Computed values

Calculations on Li substituting for Mg (4-fold site) in Mg9Si5 [P63/m] (1 in 18) with r²SCAN yield a density of electronic states g(E) within roughly 0.4 eV on either side of the Fermi level of 0.205 states/eV per atom. With BEEF-vdW, we obtain for a neutral Sn antisite on the Fe site in tetragonal Sn4CoFe [I422, no. 97] (24-atom supercell) a density of electronic states g(E) within roughly 0.4 eV on either side of the Fermi level of 0.731 states/eV per atom, an electron spin polarization in an energy window around EF of -22.61 % and a largest single-site spin moment (m_max) of 2.008 μ_B. Calculations on BaSrAg2Zn2 [P-3m1] with r2SCAN+SOC yield a density of electronic states g(E) within roughly 0.4 eV on either side of the Fermi level of 0.646 states/eV per atom. With GGA-PBEsol, we obtain for a neutral Se antisite on the As site (site 2 of 2) in monoclinic BiY4As2Se [P2/m, no. 10] (32-atom supercell) a density of electronic states g(E) within roughly 0.4 eV on either side of the Fermi level of 0.296 states/eV per atom. Calculations on Cr3Ge [Pm-3n] with r2SCAN+SOC yield a density of electronic states g(E) within roughly 0.4 eV on either side of the Fermi level of 0.717 states/eV per atom. Calculations on Pt replacing Ti in AlB2-type TiB2 [P6/mmm, no. 191] (1 in every 8 substituted) with WC yield a density of electronic states g(E) within roughly 0.4 eV on either side of the Fermi level of 0.206 states/eV per atom. With r2SCAN+SOC, we obtain for cubic Co6NbTi [Fm-3m, no. 225] a density of electronic states g(E) within roughly 0.4 eV on either side of the Fermi level of 0.969 states/eV per atom. With HSE, we obtain for tetragonal AlY2CaO [P4/mmm, no. 123] a density of electronic states g(E) within roughly 0.4 eV on either side of the Fermi level of 0.362 states/eV per atom. With r²SCAN, we obtain for Li replacing Cu (site 1 of 3) in rhombohedral Sn6Cu5Co [R-3, no. 148] (1 in every 20 substituted) a density of electronic states g(E) within roughly 0.4 eV on either side of the Fermi level of 0.435 states/eV per atom. With optPBE-vdW, we obtain for a neutral Zn vacancy (5-fold site) in La2PtZn3Ga4 [P-4m2] (40-atom cell) a density of electronic states g(E) within roughly 0.4 eV on either side of the Fermi level of 0.505 states/eV per atom. Calculations on orthorhombic MnCa3N4 [Pmn21, no. 31] with r2SCAN+rVV10 yield a density of electronic states g(E) within roughly 0.4 eV on either side of the Fermi level of 0.270 states/eV per atom, an electron spin polarization in an energy window around EF of 99.78 % and a largest single-site spin moment (m_max) of 0.915 μ_B. Calculations on trigonal In3La9O2 [P-3m1, no. 164] with r2SCAN+rVV10 yield a density of electronic states g(E) within roughly 0.4 eV on either side of the Fermi level of 0.867 states/eV per atom.